Within DFT-PBE, a 2D slab of WReS4 is found to have a mean distance to the nearest neighbour of 2.401 Å, a height between the outermost atoms of 3.265 Å, a lattice constant a of 3.160 Å, a lattice constant b of 5.551 Å and a mean distance from the Re site to its 6 nearest neighbours of 2.409 Å.